At the r2SCAN meta-GGA level, the (010) surface of ScTaP$_{2}$O$_{12}$S [#9] shows an E$_{surf}$ of 1.09 J/m². At the r2SCAN meta-GGA level, the (112) surface of CuPdCa [#74] shows an E$_{surf}$ of 1.10 J/m². According to r2SCAN meta-GGA, the (001) surface of Ga$_{6}$Fe$_{6}$Li [#71] has an E$_{surf}$ of 1.59 J/m². At the r2SCAN meta-GGA level, FeNb$_{2}$B$_{2}$ [#127] shows a formation enthalpy of -0.66 eV per atom. According to r2SCAN meta-GGA, the (011) surface of Sn$_{3}$La$_{6}$O$_{2}$ [#65] has a vacuum work function of 3.07 eV. According to r2SCAN meta-GGA, Ba2InNbO6 [Fm-3m] has an average volume per atom of 14.3 Å3/atom. According to r2SCAN meta-GGA, Ga$_{3}$Ca$_{2}$ [#63] has a shear modulus of elasticity of 27 GPa and an elastic modulus (E) of 67 GPa. At the r2SCAN meta-GGA level, Ni$_{2}$CoSc$_{8}$ [#12] shows a formation enthalpy of -0.24 eV per atom.